formula  space group  system  functional  remark  result  measured
HgBiAs  P3m1  (11-20) surface, 8.2 Å film  HSE06 hybrid DFT  -  calculated energy band gap 1.12 eV  -
monoclinic Ba<sub>2</sub>Ir<sub>2</sub>BGe<sub>2</sub>  C2/m, no. 12  (010) surface plane, 10.7 Å film  r2SCAN+SOC  doubtful: it includes the strain energy of another functional's geometry  E<sub>surf</sub> 1.13 J/m2  -
orthorhombic Pt<sub>6</sub>Ni<sub>5</sub>Si  Cmmm, no. 65  (010) surface plane, 11.5 Å film  r2SCAN+rVV10  -  density of electronic states g(E) within roughly 0.2 eV on either side of the Fermi level 0.956 states/eV per atom; DOS spin polarization near E<sub>F</sub> -60.21 %; maximum spin magnetic moment on a single atom 1.075 Bohr magnetons  -
Cd4ZnSe2Te3  R3m  -  optPBE-vdW  -  calculated energy band gap 0.22 eV  -
monoclinic Ba<sub>4</sub>SnGeBi<sub>4</sub>  Cm, no. 8  -  r2SCAN+D3(BJ)  doubtful: it includes the strain energy of another functional's geometry  formation energy -0.82 eV/atom  -
Sc2CoGa  P4/mmm  Rh substituting for Co, 1 in 8  r2SCAN meta-GGA  -  lattice constant a 3.252 angstrom; lattice constant c 6.550 angstrom; average of the 8 shortest interatomic distances from the doping site 2.774 angstrom; relative change in volume per atom 0.352 %  -
CsPbTlBr6  P312  -  HSE06 hybrid DFT  -  calculated lowest direct band-gap energy E<sub>dir</sub> 2.600 eV  -
tetragonal U<sub>4</sub>Te<sub>3</sub>O<sub>4</sub>  I4/mmm, no. 139  -  HSE06 hybrid DFT  -  maximum spin magnetic moment on a single atom 2.452 Bohr magnetons  -
rhombohedral NiAl<sub>6</sub>  R-3, no. 148  (10-10) surface plane, 10.5 Å film  r2SCAN+rVV10  -  density of electronic states g(E) within roughly 0.2 eV on either side of the Fermi level 0.370 states/eV per atom  -
Al<sub>3</sub>GaInP<sub>5</sub>(11-20)  R3m  7.8 Å slab  DFT-LDA  -  E<sub>vac</sub> − E<sub>VBM</sub> 5.56 eV  -
tetragonal CLa2MgMn  P4/mmm  N_C defect, 1 in 6  DFT (PBEsol)  -  density of electronic states g(E) within roughly 0.4 eV on either side of the Fermi level 0.811 states/eV per atom; DOS spin polarization near E<sub>F</sub> -28.44 %; total magnetization of the cell 7.865 Bohr magnetons; maximum spin magnetic moment on a single atom 1.840 Bohr magnetons  -
orthorhombic BaMgLa<sub>2</sub>O<sub>5</sub>  Immm, no. 71  neutral V<sub>O</sub> defect (6-fold site), 45-atom cell  r2SCAN meta-GGA  -  largest host-atom relaxation distance 0.061 angstrom  -
triclinic Sr<sub>3</sub>Mg<sub>3</sub>Sn<sub>2</sub>O  P1, no. 1  -  DFT (PBEsol)  -  K<sub>0</sub> 36 GPa  -
orthorhombic TaW<sub>2</sub>Mo  Immm, no. 71  (010) surface plane, 6.7 Å film  DFT-LDA  -  vacuum work function 4.71 eV  -
orthorhombic Mg<sub>2</sub>Zn<sub>3</sub>S<sub>4</sub>Se  Imm2, no. 44  (100) surface plane, 7.8 Å film  BLYP  -  electron affinity χ 3.00 eV  -
CdSnP<sub>2</sub> chalcopyrite  -  W<sub>Sn</sub> defect, 1 in 8  DD-RSH-CAM  -  calculated width of the largest electronic gap close to E<sub>F</sub> 0.650 eV; calculated energy gap between occupied and unoccupied states 0.650 eV; total magnetization of the cell 2 Bohr magnetons; maximum spin magnetic moment on a single atom 1.074 Bohr magnetons  undoped CdSnP2 (chalcopyrite, I-42d): band gap 1.17 eV
rhombohedral RbNa<sub>2</sub>AsCl<sub>6</sub>  R-3, no. 148  -  HSE06 hybrid DFT  -  V/N 31.4 A^3/atom  -
orthorhombic Ag<sub>3</sub>AsSe<sub>4</sub>  Pmn2<sub>1</sub>, no. 31  -  HISS  -  calculated energy gap between occupied and unoccupied states 1.286 eV  -
orthorhombic WMoIrAg  Pmm2, no. 25  neutral Mo<sub>W</sub> defect (next to 6 Ag, 2 Ir and 4 W), 32-atom cell  r2SCAN+D3(BJ)-ATM+SOC  -  density of electronic states g(E) within roughly 0.4 eV on either side of the Fermi level 0.711 states/eV per atom  -
orthorhombic K<sub>4</sub>Re<sub>2</sub>OCl<sub>10</sub>  Fmmm, no. 69  Tc<sub>Re</sub> defect, 1 in 4  r2SCAN meta-GGA  not the ground state; doubtful: the cells may be in different spin or electronic states, so their differences needn't come from the stated change  ΔE<sub>sub</sub> -1.39 eV  -
2H-NbS<sub>2</sub>  -  Se<sub>S</sub> defect, 1 in 16  optB88-vdW  doubtful: it includes the strain energy of another functional's geometry  ΔE<sub>sub</sub> 0.56 eV  -
Ga2AsSb  I-42d  (110) surface, 8.4 Å film  DFT (PBEsol)  -  electron affinity χ 4.02 eV  -
SrMn2Ge2  I4/mmm  -  DFT (PBEsol)  doubtful: it relaxed to a cell whose proportions differ from the given one's by over 8%  density of electronic states g(E) within roughly 0.4 eV on either side of the Fermi level 0.603 states/eV per atom; DOS spin polarization near E<sub>F</sub> -33.84 %; maximum spin magnetic moment on a single atom 2.206 Bohr magnetons  -
tetragonal Li<sub>2</sub>AlBS<sub>4</sub>  I-4, no. 82  Si<sub>B</sub> defect, 1 in 8  r2SCAN meta-GGA  doubtful: the k-mesh, or the interpolation on it, may be too coarse  average of the 4 shortest interatomic distances from the doping site 2.212 angstrom; relative change in volume per atom 1.425 %  -